DFT results

According to PBEsol, BeZnSeTe (P3m1) (-1% isotropic strain within the (0001) plane) has a transverse speed of sound in a polycrystal of 2.537 km/s and an elastic Debye temperature of 301.3 K.
At the PET-OMAD-S (machine-learned potential) level, MgCdGe2O6 (R3) shows a transverse speed of sound in a polycrystal of 3.508 km/s and an elastic Debye temperature of 532.4 K.